DFT results

When LaNiCuGa (R3m) is calculated with GGA-PBEsol, the D(E) averaged from about 0.2 eV below to about 0.2 eV above EF is 0.712 states/eV per atom, the mean Fermi speed is 3.877 10⁵ m/s, the VRH shear modulus G is 34.00 GPa, the VRH-averaged elastic modulus E is 90.38 GPa, the elastic modulus C11 is 162.7 GPa and the elastic modulus C12 is 71.56 GPa.
We ran GGA-PBEsol on AgHg2InS4 (I-42m) and found that its VRH shear modulus G is 15.90 GPa, its VRH-averaged elastic modulus E is 43.94 GPa, its elastic modulus C11 is 73.56 GPa, its elastic modulus C12 is 56.16 GPa, its elastic modulus C13 is 55.87 GPa and its elastic modulus C33 is 72.83 GPa.
When B19 WIr (Pmma) (-0.75% biaxial strain in the (010) plane) is calculated with r2SCAN+rVV10, the D(E) averaged from about 0.2 eV below to about 0.2 eV above EF is 0.578 states/eV per atom, the mean Fermi speed is 6.085 10⁵ m/s, the E_strain is 4.263 meV/atom and the average of the two in-plane principal stresses (tension taken as positive) is -6.158 GPa.
When ScGa4AlN6 (P3m1) is calculated with r²SCAN, the frequency of the lowest Γ-point optical mode (negative values denote imaginary frequencies) is 68.58 1/cm, the orientationally averaged electronic relative permittivity εr,∞ is 5.420, the direction-averaged n(0) is 2.328 and the linear birefringence (e-ray index minus o-ray index) is -0.007.
We ran WC on D019 WCo3 (P63/mmc) (-2% uniaxial strain along [0001]) and found that its theoretical bandgap energy is 0.00 eV.
When SnGe8Pb3 (Pmm2) is calculated with GGA-PBEsol, the cell volume per atom is 28.0 Å³/atom.
We ran HISS on chalcopyrite ZnSnSb2 (-3% [110] uniaxial strain) and found that its theoretical bandgap energy is 0.72 eV. In experiments on unstrained ZnSnSb2 (chalcopyrite, I-42d), the band gap is 0.4 eV (298 K).
We ran r2SCAN+rVV10 on LaIrCu (Imma) and found that its formation energy per atom is -0.49 eV per atom.
We ran r²SCAN on CaYIrRh3 (R3m) and found that its cell volume per atom is 17.6 Å³/atom.
When Ca2PtCu3 (R-3m) is calculated with r²SCAN, the D(E) averaged from about 0.2 eV below to about 0.2 eV above EF is 0.449 states/eV per atom, the directionally averaged bare plasma frequency is 3.808 eV, the in-plane Drude plasma frequency is 3.751 eV, the intraband plasma energy for polarisation parallel to the c axis is 3.920 eV, the direction-averaged ρλ is 17.03 10⁻¹⁶ Ω m² and the in-plane ρ0 × λ (⊥ c) is 16.95 10⁻¹⁶ Ω m².
When YLu2F3Br6 (C2/m) (+0.5% [001] uniaxial strain) is calculated with r2SCAN+D3(BJ), the frequency of the lowest Γ-point optical mode (negative values denote imaginary frequencies) is 41.09 1/cm.
When Ag3VSSe3 (R3m) is calculated with PET-OMAD-S+D3(BJ) (machine-learned potential), the formation energy per atom is -0.18 eV per atom.